Calculated properties

Q: What does DD-PBE0 on HSE06 geometries give for interstitial H adjacent to O-site Cl (H_i–Cl_O) in α-Al2O3 (space group R-3c, No. 167) (charge +1, spin 1/2, about C1 symmetry, nucleus: Cl with 4 Al at 2.14 to 2.26 Å, part of the defect, 3.64 Å from the atom with the most spin) (remark: this charge is never the stable one; the isotropic part lacks core polarization)?
A: The isotropic ³⁵Cl hyperfine coupling a is -0.43 MHz and the axial ³⁵Cl hyperfine coupling b (A∥ = a + 2b) is 0.09 MHz.

Task: estimate the PBEsol on HSE06 geometries result for C-site Cl (Cl_C) in zinc-blende SiC (3C polytype, charge +2, spin 1/2, about Td symmetry, nucleus: Cl with 4 Si at 2.30 to 2.31 Å, part of the defect, 2.3 Å from the atom with the most spin) (remark: the cell is far too small for this state; the isotropic part lacks core polarization; in a test radical the isotropic part was over 25% off the all-electron value).
Answer: isotropic ³⁵Cl hyperfine coupling a 86.2 MHz and axial ³⁵Cl hyperfine coupling b (A∥ = a + 2b) 0.00 MHz